RPBE on rescaled r2SCAN geometries run on cobalt monosilicide (CoSi) (P213, no. 198), unsupported (100) film with a thickness of 0.88 nm, made, 16 atomic planes, top and bottom Co/Si-terminated and truncated 0.87 Å above the next Co/Si plane (remark: functionals differ widely on its moments) finished: density of states at the Fermi level = 0.779 states/(eV atom)